Calculated properties

| formula | case | theory | remark | ⁷¹Ga NMR quadrupolar coupling parameter C_Q [MHz] | asymmetry parameter of the nuclear quadrupole interaction |
|---|---|---|---|---|---|
| low-density non-crystalline InGaZnO<sub>4</sub> (mass density 5.24 g/cm³) | Ga atom (bonded to 4 O; 2.83 Å from the defect) at interstitial H (charge -1; as H on metal; nearest metals Zn at 1.8 Å, In at 1.9 Å, In at 2.8 Å, Ga at 2.8 Å and In at 3.1 Å) | r2SCAN | such values missed their lab check; a learned potential made the glass; usually not the lowest form at this charge | 16.1 | 0.75 |